Within AM05, Nb₂VRu₆Zn₃ (space group Immm, orthorhombic) (remark: doubtful: it includes the strain energy of another functional's geometry) is found to have a NbRu₂Zn–VRu₂Zn mixing energy (Fm3̄m endmembers as reference) of 3.170 meV per atom.